First-principles data

1. the gas-phase dissociation GaCl3(C2H4) → GaCl2(C2H4) + Cl: CCSD(T)//ωB97X-D3(BJ) (remark: not checked against measurements) bond dissociation energy at 0 K 4.15 eV
2. fourth transition state in the aqueous oxidation of the Ge-Si bond of Ge(SiH3)(OH)2-SiH3 (a cluster model of SiGe) by HO2⁻, 3 further explicit waters, etchant at 1 mol/L, multistep oxidation; at this point: Ge-O forms and O-O breaks: B3LYP-D4/C-PCM Ge-Si distance (bond to the leaving group) 3.015 Å, magnitude of the imaginary frequency 221 cm-1, Ge-O distance (forming bond) 2.574 Å, angle between the forming bond and the bond to the leaving group 34 degrees
3. clean (0001)-oriented α-Al$_{2}$O$_{3}$ surface, S atom (bonded to 2 C) of intact adsorbed thiophene, surface coverage 0.73 nm⁻²: HSE06 ΔSCF on r2SCAN+rVV10 geometries (remark: its lab check passed, but had no case like this) core-level S 2p3/2 binding energy (from the vacuum level of the adsorbate-free surface, calibrated to one measured line) 170.00 eV
4. B-Ta$_{2}$O$_{5}$, vanadium incorporated on the Ta sublattice: HSE06 (remark: less sure for a partly filled d or f shell; a charge may not be stable; the host's gap is unsure; this method missed its lab check) transition level above valence band (-2/-3) 4.49 eV, transition level below conduction band (-2/-3) 0.27 eV
5. dicobalt hexacarbonyl tert-butylacetylene adsorbed on Si(110), with one H on each top Si atom, not dissociated, surface concentration 0.60E14 cm-2: r2SCAN+rVV10 net Bader charge on the adsorbate -0.05 e, vacuum level shift on adsorption 0.15 eV
6. surface reaction SiH$_{4}$(ad) → SiH$_{3}$(ad) + H(ad) on the Si termination of C54-TiSi$_{2}$(111) in the presence of 10.3 preadsorbed Cl atoms per nm², surface cell area 1.36 nm²: RPBE//rev-vdW-DF2 (remark: the layer has a lower arrangement that the search missed; the surface itself rearranges; counts from the reactant's rearranged layer; the top may be too high, as its layer is in a higher form than the reactant's; may include a further rebuilding of the surface; the clean surface's value is doubtful; it binds differently on the clean surface) energy of the transition state less that on the clean surface, both relative to the gas 1.87 eV
7. 1T-HfS$_{2}$, interstitial Cu atom (Cu$_{i}$), μ$_{i}$ = μ$_{i}$(pure element) for every species: r2SCAN+rVV10 with HSE06 band edges (remark: a lower state may be missing; not checked against measurements) formation energy with Fermi level in mid gap -0.26 eV, most stable charge with Fermi level in mid gap 1 e
8. the gas-phase dissociative ionization e⁻ + RuI(CO)2 → RuI(CO)⁺ + CO + 2 e⁻: r2SCAN-D4//ωB97X-D3(BJ) (remark: not checked against measurements) thermochemical threshold energy at 0 K 10.54 eV
9. (0001)-cut slab of B4 (wurtzite, P63mc) ZnO with 2 cationic layers and vacuum on both sides, 2 each of F⁻ and H⁺ adsorbed on the positive and negative surfaces, respectively, per 2×2 cell of 36 Å²: one-shot HSE06 on r2SCAN+rVV10 orbitals and geometries (remark: not checked against measurements; sensitive to the arrangement of H; the k-mesh can miss a band edge) electron affinity (from the bulk band edge, polarization's positive face) 5.30 eV, electron affinity (from the bulk band edge, polarization's negative face) 3.66 eV
10. amorphous In-Ga-Zn-O (In:Ga:Zn = 1:3:2), Ga atom (neighbours O at 1.80, 1.90 and 1.92 Å; nearest metal In at 3.03 Å; 2.33 Å from the defect) with the most spin in its sphere at an O vacancy holding one H (charge 0; as H on metal; the missing O was bonded to 1 In and 3 Ga; nearest metals Ga at 1.7 Å, In at 2.2 Å, Ga at 2.3 Å, Ga at 2.4 Å and Ga at 3.0 Å): HSE06 on r2SCAN geometries (remark: a learned potential made the glass; this form is never the stable one in HSE06) net s spin on the atom (in its PAW sphere) 0.083 electrons, net p spin on the atom (in its PAW sphere) 0.099 electrons, net d spin on the atom (in its PAW sphere) 0.011 electrons
11. a-In-Ga-Zn-O (In:Ga:Zn = 5:1:6) containing an O_i defect, at a site where it rests at charge 0 as a peroxide ion, with O bonded to In at 2.24 Å, In at 2.31 Å, Zn at 2.42 Å, and O bonded to In at 2.20 Å, In at 2.31 Å, In at 2.35 Å, Fermi level at the conduction band minimum, against ½O2: HSE06 (remark: a learned potential made the glass; not checked against measurements, and a related check on crystals missed; one site in one model) formation energy (charge 0) 0.22 eV, formation energy (charge -2) -0.98 eV
12. AlN in the NaCl (B1) structure containing 12.5% calcium and 12.5% titanium on the metal sites, cell and ions relaxed to zero stress, single Al$_{36}$Ca$_{6}$Ti$_{6}$N$_{48}$ SQS cell: LDA (remark: the same calculation in r2SCAN+rVV10 missed its lab check) energy relative to the wurtzite phase 136.5 meV per formula unit
13. bixbyite In$_{2}$O$_{3}$ (No. 206), Cl incorporated on the O sublattice (ClO), charge +1, atom: O with 4 In at 2.08 to 2.24 Å, 4.3 Å from the defect: PBEsol ΔSCF on r2SCAN geometries (remark: such values missed their lab check) core-level O 1s binding-energy shift (relative to the perfect crystal) 0.61 eV
14. gas-phase dissociation AlMe2(dmp)⁺ → AlMe2⁺ + dmp, dmp: 3-dimethylaminopropyl: ωB97M-V//ωB97X-D3(BJ) (remark: not checked against measurements) dissociation energy at 0 K 3.03 eV
15. scission of surface-bound SiClCH₃ into surface-bound CH₃ and SiCl on Ni(111): harmonic transition-state theory on r2SCAN+rVV10//rev-vdW-DF2 (remark: the same calculation in rev-vdW-DF2 missed its lab check on barriers) log10 of the forward rate constant in s⁻¹ (200 °C) 2.8, log10 of the forward rate constant in s⁻¹ (300 °C) 4.5, log10 of the forward rate constant in s⁻¹ (400 °C) 5.6, log10 of the backward rate constant in s⁻¹ (300 °C, per site at unit coverages) 5.9
16. interstitial C at the Σ3 (112)[1-10] symmetric tilt grain boundary in CsCl-type NiAl, one solute atom per 0.80 nm²: PBEsol (remark: not checked against measurements) segregation energy from an interstitial site in bulk NiAl (negative if bound) (most stable site) -1.16 eV
17. the reaction W(OH)F4* → WF4* + OH* on W(110): RPBE//rev-vdW-DF2 (remark: this method puts whole depositions too far uphill) reaction energy (each species adsorbed separately) -0.46 eV
18. the gas-phase reaction Al(CH3)3 + cyclo[OSiH2OSiH2OSiH2OSiH2] → Al(OSiH2OSiH2OSiH2OSiH2CH3)(CH3)2, second reactant: a molecular model of a siloxane ring of four Si; surface modeled: silica: PW6B95-D3(BJ)//ωB97X-D3(BJ) (remark: not checked against measurements) activation enthalpy at 298 K (from separated reactants, singlet path) 12.2 kJ/mol
19. non-crystalline sp² BN, one NH3 molecule, at the transition state in the bottleneck of one simulation cell, within a ring of 9 B and 9 N, centered 2.48 Å from the nearest atom of the unperturbed glass, shortest contact H···N 1.96 Å: r2SCAN+rVV10 (remark: the glass is a bond-switching model; for the intact gas, which may also react with the glass; the barrier is only a lower bound for its path; one of the path's saddles is unconfirmed, so the barrier may be too low; a lower path may be missing) harmonic wavenumber of the guest with the glass held still (7th highest mode) 550 cm-1, harmonic wavenumber of the guest with the glass held still (8th highest mode) 400 cm-1, harmonic wavenumber of the guest with the glass held still (9th highest mode) 370 cm-1, harmonic wavenumber of the guest with the glass held still (10th highest mode) 300 cm-1, harmonic wavenumber of the guest with the glass held still (11th highest mode) 230 cm-1
20. an S vacancy near the interface of amorphous HfO2 on monolayer MoS2, 1.5 Å into the monolayer MoS2 from interface 1, total charge +1, reaction: H in the S vacancy → the vacancy + H on a nearby anion: HISS + transition-state theory with a kT/h prefactor (remark: one path at one site in one model; the products have a lower arrangement; not checked against measurements) log10 of the zero-point-corrected reverse rate per second (at 125 °C) -24.7, log10 of the zero-point-corrected reverse rate per second (at 400 °C) -9.1
21. monoclinic HfO2 (P21/c), Zr on Hf's site next to interstitial H, net spin 1 μB at charge 0 and 0 μB at charge -1, in a metastable form at charge -1: r2SCAN (remark: one charge is never the lowest (negative U); one charge would lose its carrier to a band; such values missed their lab check) relaxation energy (charge 0, from the geometry of charge -1) 0.62 eV, Huang Rhys factor (charge 0, from the geometry of charge -1) 15, effective phonon energy (charge 0, along the 0/-1 configuration coordinate) 29 meV, effective phonon energy (charge -1, along the 0/-1 configuration coordinate) 26 meV
22. KHg2 (Imma), r2SCAN structure, axes a < b < c: LAK ballistic conductance per area (across the (111) plane) 0.414 ×10¹⁵ S/m²
23. one F atom replacing one O atom in amorphous Ga-Zn oxide (Ga:Zn atomic ratio 5:1), at an O site with original Ga–O bonds of 1.90 and 1.92 Å and Zn–O bonds of 2.01 and 2.12 Å, E$_{F}$ at the CBM, referenced to ½F$_{2}$ and ½O$_{2}$: r2SCAN (remark: a learned potential made the glass; not checked against measurements; one site in one model) formation energy (charge +1) -0.17 eV, formation energy (charge -1) 0.58 eV
24. Heusler Ni$_{2}$CuSb, geometry optimized at the r²SCAN level: HSE06 (remark: the lattice has imaginary phonons at 295 K in one or more functionals) ballistic conductance per area (across the (001) plane) 0.993 ×10¹⁵ S/m², ballistic conductance per area (across the (110) plane) 0.967 ×10¹⁵ S/m², ballistic conductance per area (across the (111) plane) 0.989 ×10¹⁵ S/m²
25. polar orthorhombic (Pca21) ZrO$_{2}$, (011) film, +1% epitaxial strain: r2SCAN (remark: not checked against measurements) lattice constant a 5.339 Å, lattice constant b 5.073 Å, lattice constant c 5.106 Å
26. the gas-phase reaction SiH4 → SiH2 + H2: CCSD(T)//PBE0-D3(BJ) reaction enthalpy at 298 K 236.6 kJ/mol
27. the gas-phase reaction SnCl3(NEtMe) → SnCl3(NHMe) + C2H4: CCSD(T)//PBE0-D3(BJ) (remark: not checked against measurements) activation enthalpy at 298 K (one step) 272.9 kJ/mol
28. MgF$_{2}$ (110) surface, reaction Mg(hfac)* + F* + Hhfac(g) → Mg(hfac)2* + HF(g) at a top Mg atom (originally bonded to 5 F), 1.58 nm² surface cell: HSE06-D3(BJ)//r2SCAN+rVV10 (remark: not checked against measurements; a state may be metastable) reaction energy of the ligand's uptake 0.62 eV
29. (Ta_MoV_S) pair in suspended monolayer 2H-MoS$_{2}$: rev-vdW-DF2 (remark: a lower bound, as the guest's own compounds aren't counted; not checked against measurements) formation energy when neutral (Mo-rich, with Ta from bcc Ta) 1.22 eV, formation energy when neutral (S-rich, with Ta from bcc Ta) -0.12 eV
30. gas-phase reaction AlH2(Me-amd) → AlH(Me-amd) + H, Me-amd: N,N'-dimethylacetamidinate: RPBE//PBE0-D3(BJ) (remark: not checked against measurements) reaction enthalpy at 298 K 333.2 kJ/mol
31. aqueous [Cu(C3H6NO2)(H2O)4]⁺, octahedral, doublet, ligand bound by 1 amine N and 1 carboxyl O; ligand, in any protonation state: L-alaninate: ωB97M-V/SMD//B3LYP-D4 with no outer waters intrinsic atomic orbital charge on Cu 1.40 e, intrinsic atomic orbital charge on the L-alaninate ligand -0.66 e, mean intrinsic atomic orbital charge per water ligand 0.06 e, intrinsic atomic orbital charge on the most positive H 0.438 e, spin population on Cu 0.74
32. fluorinated (110) surface of rutile SnO$_{2}$ bearing 4.7 terminal and 4.7 bridging F atoms per nm², following uptake of 6.2 HF molecules per nm², 1.29 nm² surface cell: HSE06//r2SCAN+rVV10 (remark: a rebuilt layer, which a real surface needn't reach; sensitive to the slab's thickness) shift of the vacuum level from the unmodified surface (against the potential deep in the slab) -1.35 eV